Computed values

Q: What does revPBE0 give for Cd4Mg2SeTe5 (space group P3m1)?
A: The V/N is 34 A^3/atom.

Task: estimate the r2SCAN+SOC result for AsB5N2P2 (space group R3m).
Answer: electron effective mass 0.44 mₑ